Sr$_{4}$Mg$_{3}$Zn$_{2}$ (C2/m), (110) surface plane, 4.3 Å slab
functional: r²SCAN
vacuum work function: 2.51 eV

Co$_{5}$Si (P4/mmm), (110) surface plane, 9.1 Å slab
functional: HSE
remark: doubtful: the cells may be in different spin or electronic states, so their differences needn't come from the stated change
electronic density of states near the Fermi level (within about 0.2 eV): 0.235 states/eV per atom
spin polarization near the Fermi level: 19.56 %
largest atomic spin magnetic moment: 2.238 Bohr magnetons

Sr$_{2}$ZnO$_{2}$I$_{2}$ (C2/m), substitutional Sb on the Zn site ($\mathrm{Sb_{Zn}}$), substitution level 1/6
functional: r²SCAN
net μ$_{spin}$ per cell: 1 Bohr magnetons
largest atomic spin magnetic moment: 0.162 Bohr magnetons

ScHfN$_{2}$ (R$\bar{3}$m)
functional: r²SCAN+SOC
remark: doubtful: it includes the strain energy of another functional's geometry
formation energy per atom: -2.12 eV atom⁻¹

PbSn$_{2}$Se$_{2}$Te (P3m1), (11$\bar{2}$0) surface plane, 8.6 Å slab
functional: rev-vdW-DF2
remark: doubtful: it includes the strain energy of another functional's geometry
surface formation energy: 0.41 J/m^2

MgSn$_{7}$O$_{8}$ (I4mm)
functional: TM
computed HOMO-LUMO gap: 0.000 eV

In$_{5}$GaSe$_{4}$S$_{2}$ (P3m1), neutral In vacancy ($\mathrm{V_{In}}$) (site 3 of 5), 36 atoms per supercell, pure elements as reference
functional: rVV10
E$_{f}$: 2.32 eV

Mg$_{3}$Pb$_{4}$Se$_{7}$ (C2/m), (100) surface plane, 8.3 Å slab
functional: HSE
ionization potential (IP): 5.41 eV